DFT results

non-crystalline In-Zn oxide of metal composition In:Zn = 1:3, Zn atom (neighbours O at 1.97, 1.98 and 1.99 Å; H at 1.63 Å; nearest metal Zn at 2.87 Å; 1.63 Å from the defect) at interstitial H (charge -1; as H on metal; nearest metals Zn at 1.6 Å, Zn at 1.7 Å, Zn at 2.6 Å, Zn at 2.6 Å and Zn at 2.8 Å) by LAK on r2SCAN geometries (remark: such values missed their lab check; a learned potential made the glass; usually not the lowest form at this charge; includes a lasting rearrangement of the glass) => quadrupole coupling C_Q of ⁶⁷Zn 16.3 MHz, field-gradient asymmetry η 0.43
amorphous In-Ga-Zn oxide (In:Ga:Zn = 5:1:3), Zn atom (with a share of the trapped electrons; neighbours O at 1.97, 2.02 and 2.04 Å; nearest metal Zn at 2.51 Å; 1.67 Å from the defect) at an O vacancy (charge 0; the missing O was bonded to 2 In and 2 Zn; nearest metals Zn at 1.7 Å, Zn at 1.8 Å, In at 2.4 Å, In at 2.7 Å and Zn at 2.7 Å) by LAK on r2SCAN geometries (remark: such values missed their lab check; a learned potential made the glass) => quadrupole coupling C_Q of ⁶⁷Zn -10.4 MHz, field-gradient asymmetry η 0.09
non-crystalline In–Ga–Zn oxide with [In]:[Ga]:[Zn] = 2:1:1, Zn atom (bonded to 4 O at 1.90 to 2.08 Å), pristine structure from quench run 3 by DFT-r2SCAN (remark: such values missed their lab check; a learned potential made the glass) => quadrupole coupling C_Q of ⁶⁷Zn -24.2 MHz, field-gradient asymmetry η 0.49
low-density non-crystalline InGaZnO₄ (mass density 4.75 g/cm³), Zn atom (bonded to 3 O; to 4 O without the defect; 2.56 Å from the defect) at an O vacancy holding one H (charge +1; as H on metal; the missing O was bonded to 1 Ga and 3 Zn; nearest metals Ga at 1.7 Å, Zn at 2.0 Å, Zn at 2.3 Å, Zn at 2.6 Å and Ga at 3.8 Å) by DFT-r2SCAN (remark: such values missed their lab check; a learned potential made the glass) => quadrupole coupling C_Q of ⁶⁷Zn 58.0 MHz, field-gradient asymmetry η 0.43
non-crystalline In-Zn oxide of metal composition In:Zn = 1:5, Zn atom (bonded to 4 O; 3.96 Å from the defect) at an O vacancy holding one H (charge -1; as H on metal; the missing O was bonded to 4 Zn; nearest metals Zn at 1.8 Å, Zn at 1.9 Å, Zn at 2.2 Å, Zn at 2.8 Å and Zn at 3.4 Å) by HSE06 on r2SCAN geometries (remark: such values missed their lab check; a learned potential made the glass; it may ionize in a larger cell; metals trap two of the electrons, and in HSE06 such forms are almost never as stable as charge +1) => quadrupole coupling C_Q of ⁶⁷Zn -23.5 MHz
non-crystalline In–Ga–Zn oxide with [In]:[Ga]:[Zn] = 5:1:6, Zn atom (bonded to 4 O; 3.75 Å from the defect) at interstitial H (charge -1; as a hydroxyl; nearest metals Zn at 2.3 Å, Zn at 2.4 Å, Zn at 2.8 Å, Zn at 2.8 Å and In at 2.8 Å) by DFT-r2SCAN (remark: such values missed their lab check; a learned potential made the glass; it may ionize in a larger cell; metals trap two of the electrons, and in HSE06 such forms are almost never as stable as charge +1; includes a lasting rearrangement of the glass) => quadrupole coupling C_Q of ⁶⁷Zn 16.1 MHz, field-gradient asymmetry η 0.20
non-crystalline Ga-Zn oxide of metal composition Ga:Zn = 1:2, Zn atom (bonded to 5 O; 3.68 Å from the defect) at interstitial H (charge +1; as a hydroxyl; nearest metals Ga at 2.4 Å, Zn at 2.5 Å, Zn at 2.5 Å, Zn at 2.6 Å and Zn at 2.8 Å) by HSE06 on r2SCAN geometries (remark: such values missed their lab check; a learned potential made the glass; includes a lasting rearrangement of the glass) => quadrupole coupling C_Q of ⁶⁷Zn -19.7 MHz
amorphous In-Ga-Zn oxide (In:Ga:Zn = 3:1:2), Zn atom (bonded to 4 O; 3.98 Å from the defect) at an O vacancy (charge +2; the missing O was bonded to 1 In, 1 Ga and 2 Zn; nearest metals Zn at 2.0 Å, Zn at 2.3 Å, In at 2.6 Å, Ga at 2.6 Å and In at 3.3 Å) by LAK on r2SCAN geometries (remark: such values missed their lab check; a learned potential made the glass) => quadrupole coupling C_Q of ⁶⁷Zn 19.7 MHz
non-crystalline Ga-Zn oxide of metal composition Ga:Zn = 1:5, Zn atom (bonded to 4 O at 1.87 to 2.11 Å), pristine structure from quench run 2 by HSE06 on r2SCAN geometries (remark: such values missed their lab check; a learned potential made the glass; the sign means little, as η is near 1) => quadrupole coupling C_Q of ⁶⁷Zn 23.4 MHz
amorphous Ga-Zn oxide (Ga:Zn = 1:1), Zn atom (bonded to 4 O; 2.57 Å from the defect) at interstitial H (charge -1; as a hydroxyl; nearest metals Zn at 2.5 Å, Ga at 2.6 Å, Zn at 2.6 Å, Zn at 2.6 Å and Zn at 2.6 Å) by HSE06 on r2SCAN geometries (remark: such values missed their lab check; a learned potential made the glass; it may ionize in a larger cell; metals trap two of the electrons, and in HSE06 such forms are almost never as stable as charge +1; includes a lasting rearrangement of the glass) => quadrupole coupling C_Q of ⁶⁷Zn -40.1 MHz
amorphous In-Ga-Zn oxide (In:Ga:Zn = 2:1:2), Zn atom (bonded to 4 O; 3.51 Å from the defect) at an O vacancy (charge 0; the missing O was bonded to 2 In and 2 Zn; nearest metals Zn at 1.6 Å, Zn at 1.7 Å, In at 1.9 Å, In at 2.6 Å and Ga at 3.4 Å) by HSE06 on r2SCAN geometries (remark: such values missed their lab check; a learned potential made the glass) => quadrupole coupling C_Q of ⁶⁷Zn 17.7 MHz
amorphous In-Ga-Zn oxide (In:Ga:Zn = 4:2:3), Zn atom (neighbours O at 1.90, 1.97, 2.00 and 2.06 Å; nearest metal Zn at 3.18 Å; 2.22 Å from the defect) at interstitial H (charge +1; as a hydroxyl; nearest metals Zn at 2.2 Å, Zn at 2.6 Å, In at 2.6 Å, In at 2.7 Å and In at 2.8 Å) by DFT-r2SCAN (remark: such values missed their lab check; a learned potential made the glass) => quadrupole coupling C_Q of ⁶⁷Zn 18.6 MHz, field-gradient asymmetry η 0.54
non-crystalline In-Zn oxide of metal composition In:Zn = 1:1, Zn atom (bonded to 4 O; 3.70 Å from the defect) at an O vacancy holding two H (charge +2; as one H on metal and a hydroxyl; the missing O was bonded to 2 In and 1 Zn; nearest metals Zn at 1.9 Å, In at 2.0 Å, In at 2.3 Å, In at 3.2 Å and In at 3.4 Å) by DFT-r2SCAN (remark: such values missed their lab check; a learned potential made the glass) => quadrupole coupling C_Q of ⁶⁷Zn 30.9 MHz, field-gradient asymmetry η 0.08
non-crystalline In–Ga–Zn oxide with [In]:[Ga]:[Zn] = 3:1:1, Zn atom (neighbours O at 1.88, 1.96 and 1.97 Å; H at 1.68 Å; nearest metal Zn at 2.88 Å; 1.68 Å from the defect) at an O vacancy holding two H (charge 0; as two H on metals; the missing O was bonded to 3 In; nearest metals In at 2.0 Å, In at 2.2 Å, In at 2.5 Å, Zn at 2.6 Å and In at 3.6 Å) by HSE06 on r2SCAN geometries (remark: such values missed their lab check; a learned potential made the glass) => quadrupole coupling C_Q of ⁶⁷Zn 16.1 MHz, field-gradient asymmetry η 0.60
non-crystalline In–Ga–Zn oxide with [In]:[Ga]:[Zn] = 1:1:2, Zn atom (bonded to 4 O; 4.00 Å from the defect) at an O vacancy holding two H (charge 0; as two H on metals; the missing O was bonded to 2 In and 2 Zn; nearest metals Zn at 1.8 Å, In at 2.2 Å, In at 2.4 Å, Zn at 3.0 Å and Ga at 3.4 Å) by HSE06 on r2SCAN geometries (remark: such values missed their lab check; a learned potential made the glass) => quadrupole coupling C_Q of ⁶⁷Zn -7.2 MHz
non-crystalline In–Ga–Zn oxide with [In]:[Ga]:[Zn] = 2:1:3, Zn atom (bonded to 3 O; 3.24 Å from the defect) at interstitial H (charge +1; as a hydroxyl; nearest metals Ga at 2.4 Å, In at 2.6 Å, In at 2.7 Å, In at 2.8 Å and In at 3.1 Å) by LAK on r2SCAN geometries (remark: such values missed their lab check; a learned potential made the glass) => quadrupole coupling C_Q of ⁶⁷Zn 55.5 MHz
non-crystalline In–Ga–Zn oxide with [In]:[Ga]:[Zn] = 1:3:2, Zn atom (neighbours O at 1.90, 1.92, 1.93 and 2.14 Å; nearest metal Zn at 2.84 Å; 2.73 Å from the defect) at interstitial H (charge +1; as a hydroxyl; nearest metals Ga at 2.5 Å, Zn at 2.7 Å, In at 2.8 Å, Ga at 3.4 Å and Ga at 3.4 Å) by DFT-r2SCAN (remark: such values missed their lab check; a learned potential made the glass) => quadrupole coupling C_Q of ⁶⁷Zn 29.8 MHz, field-gradient asymmetry η 0.59
non-crystalline In–Ga–Zn oxide with [In]:[Ga]:[Zn] = 1:1:4, Zn atom (bonded to 5 O; 3.28 Å from the defect) at interstitial H (charge -1; as H on metal; nearest metals Zn at 1.7 Å, Zn at 1.8 Å, Zn at 2.2 Å, Zn at 2.7 Å and Zn at 2.9 Å) by LAK on r2SCAN geometries (remark: such values missed their lab check; a learned potential made the glass; usually not the lowest form at this charge) => quadrupole coupling C_Q of ⁶⁷Zn -19.2 MHz
non-crystalline In–Ga–Zn oxide with [In]:[Ga]:[Zn] = 2:2:1, Zn atom (bonded to 5 O; 2.95 Å from the defect) at interstitial H (charge -1; as a hydroxyl; nearest metals Zn at 2.5 Å, In at 2.7 Å, In at 2.8 Å, Ga at 2.9 Å and Zn at 2.9 Å) by LAK on r2SCAN geometries (remark: such values missed their lab check; a learned potential made the glass; it may ionize in a larger cell; metals trap two of the electrons, and in HSE06 such forms are almost never as stable as charge +1; includes a lasting rearrangement of the glass) => quadrupole coupling C_Q of ⁶⁷Zn -26.9 MHz
non-crystalline In-Zn oxide of metal composition In:Zn = 2:1, Zn atom (bonded to 4 O; 3.71 Å from the defect) at interstitial H (charge -1; as a hydroxyl; nearest metals Zn at 2.3 Å, Zn at 2.5 Å, In at 2.7 Å, In at 2.9 Å and In at 2.9 Å) by HSE06 on r2SCAN geometries (remark: such values missed their lab check; a learned potential made the glass; it may ionize in a larger cell; metals trap two of the electrons, and in HSE06 such forms are almost never as stable as charge +1; includes a lasting rearrangement of the glass; the sign means little, as η is near 1) => quadrupole coupling C_Q of ⁶⁷Zn -22.3 MHz
non-crystalline Ga-Zn oxide of metal composition Ga:Zn = 5:1, Zn atom (bonded to 5 O; 2.43 Å from the defect) at interstitial H (charge +1; as a hydroxyl; nearest metals Ga at 2.4 Å, Zn at 2.4 Å, Ga at 2.6 Å, Ga at 3.1 Å and Ga at 3.2 Å) by HSE06 on r2SCAN geometries (remark: such values missed their lab check; a learned potential made the glass) => quadrupole coupling C_Q of ⁶⁷Zn 15.8 MHz